Simulation summary

With HSE06 on r²SCAN geometries, we obtain for an O atom (bonded to 1 In, 1 Ga and 1 Zn; to 2 In and 1 Ga without the defect; 2.34 Å from the defect) at an O vacancy (charge +2; the missing O was bonded to 2 Ga and 2 Zn; nearest metals Zn at 1.8 Å, Zn at 2.5 Å, Ga at 2.5 Å, Ga at 2.6 Å and Zn at 3.5 Å) in a-InGaZnO₄ (low density, 5.24 g/cc) (remark: such values missed their lab check; a learned potential made the glass; includes a lasting rearrangement of the glass) a ¹⁷O quadrupolar coupling constant C_Q of 6.01 MHz.